First-principles data

Crystal & Case & Method & Remark & Result \\
\hline
a-InGaZnO4 model prepared by cooling at 270 K/ps & Ga atom (neighbours O at 1.84, 1.87 and 1.87 Å; nearest metal Zn at 3.16 Å; 1.81 Å from the defect) with the most spin in its sphere at an O vacancy (charge +1; the missing O was bonded to 1 In, 1 Ga and 2 Zn; nearest metals Ga at 1.8 Å, In at 2.1 Å, Zn at 2.3 Å, Zn at 2.5 Å and In at 3.6 Å) & LAK on r²SCAN geometries & not checked against measurements; a learned potential made the glass; the isotropic part lacks core polarization; this form is never the stable one in HSE06 & ⁶⁹Ga Fermi-contact hyperfine constant 1421 MHz; smallest-magnitude principal component of the ⁶⁹Ga HFC tensor 1361 MHz; principal value of A(⁶⁹Ga) with the second-largest magnitude 1366 MHz; principal ⁶⁹Ga hyperfine coupling constant of largest magnitude 1535 MHz \\
amorphous In-Ga oxide (In:Ga = 1:5) & metal with the most spin at an O vacancy holding one H (charge 0; with one electron trapped on metals) & r2SCAN & not checked against measurements; a learned potential made the glass; this method's Ga and In couplings were 30 to 70% too small in two measured radicals; the isotropic part lacks core polarization; such forms are almost never the stable ones; some sites may ionize in a larger cell & isotropic ⁶⁹Ga hyperfine coupling (mean over 8 sites where that is Ga) 2668 MHz; isotropic ⁶⁹Ga hyperfine coupling (lowest of 8 sites where that is Ga) 1089 MHz; isotropic ⁶⁹Ga hyperfine coupling (highest of 8 sites where that is Ga) 3863 MHz; scatter (1σ) of the isotropic ⁶⁹Ga hyperfine coupling (over 8 sites where that is Ga) 1088 MHz \\